Simulation summary

1. SnTeSe₄ in #10: r²SCAN+rVV10 mean phonon frequency (Sn) 123 cm-1, mean phonon frequency (Te) 110 cm-1, mean phonon frequency (Se) 126 cm-1
2. Cd₄TeS₃ in #160: r²SCAN+rVV10 mean phonon frequency 154 cm-1, Debye temperature of the mean phonon frequency 295 K, widest phonon gap 45 cm-1, zero point energy 28.6 meV/atom, isochoric specific heat at 298 K 0.279 J/(g K)
3. SnGeMoO6 in P42nm: r²SCAN mean phonon frequency (Sn) 210 cm-1, mean phonon frequency (Ge) 261 cm-1, mean phonon frequency (Mo) 253 cm-1, mean phonon frequency (O) 471 cm-1
4. FeON in #139: r²SCAN mean phonon frequency 389 cm-1, Debye temperature of the mean phonon frequency 747 K, widest phonon gap 1369 cm-1, zero point energy 72.4 meV/atom, isochoric specific heat at 298 K 0.685 J/(g K)
5. Sr(BH₄)₂ in #60: r²SCAN mean phonon frequency (Sr) 100 cm-1, mean phonon frequency (B) 566 cm-1, mean phonon frequency (H) 1305 cm-1
6. CuFeF6 in R-3: r²SCAN+U mean phonon frequency (Cu) 285 cm-1, mean phonon frequency (Fe) 281 cm-1, mean phonon frequency (F) 309 cm-1
7. V2Si2O7 in Fd-3m: r²SCAN+U mean phonon frequency (V) 242 cm-1, mean phonon frequency (Si) 532 cm-1, mean phonon frequency (O) 554 cm-1
8. Sr2YFe3O8 in P4/mmm: r²SCAN+U mean phonon frequency (Sr) 127 cm-1, mean phonon frequency (Y) 175 cm-1, mean phonon frequency (Fe) 271 cm-1, mean phonon frequency (O) 390 cm-1